Computed values

| crystal | space group | system | method | E_vac − EF [eV] |
|---|---|---|---|---|
| BaSr₂Pt₃(101̄0) surface | P6̄2m, No. 189 | - | r2SCAN+rVV10 | 2.70 |
| La2NS | R-3m | (10-14) surface | r2SCAN | 1.86 |
| B2 YIn(211) surface | - | - | r2SCAN | 3.28 |
| Ba₂IrGa(100) surface | Pnma, No. 62 | another cut | r2SCAN | 1.82 |
| Ti₃As₄Se₂S₄(0001) surface | P3̄m1, No. 164 | - | r2SCAN | 5.40 |
| LaIrZnGeSb(001) surface | P4/nmm, No. 129 | - | r2SCAN | 4.23 |
| TiNb(110) surface | Pm3̄m, No. 221 | - | r2SCAN | 4.46 |
| AcThB₂C₂(010) surface | P1̄, No. 2 | - | r2SCAN | 2.25 |
| Hf₂Ni(101) surface | I4/mcm, No. 140 | no spin | r2SCAN+rVV10 | 3.78 |
| CrB-type YSi(111) surface | - | - | PBE | 3.60 |
| CsCu₂Se₂(101) surface | I4/mmm, No. 139 | - | PBE | 4.47 |
| SmPtGe | Pnma | (201) surface | r2SCAN | 3.40 |
| ScAsTe(010) surface | Cmcm, No. 63 | - | PBE | 5.65 |
| LaRh₃B₂(101̄2) surface | P6/mmm, No. 191 | - | r2SCAN | 3.52 |
| ErPt(210) surface | Pnma, No. 62 | - | r2SCAN | 3.49 |
| LaThN₂(101̄7) surface | R3̄m, No. 166 | - | r2SCAN | 2.21 |